Simulation summary

r2SCAN run on V₄Si₂C (130) [Pbam], terminated by V over V and V finished: mean in-plane tensile surface stress = 1.5 N/m
HSE06 run on C2H6KN4O4P [Fdd2], (010) surface, ending in H (out of NH) over NH (out of NH2), CO, O, H (out of NH2), NH, KP, N (out of NH) and NH2, from the bulk band edges finished: ionization energy = 6.69 eV
r2SCAN run on Yb₄Mg₃H₁₄ (20-21) [P-62m], terminated by 2 H (out of 5 H) over H finished: work function Φ = 3.02 eV
r2SCAN with HSE06 band edges run on ZnInGaO₄ [R3m], La dopant on a Ga site (La_{Ga}) finished: N_unpaired (q = +1) = 1, N_unpaired (q = 0) = 0.00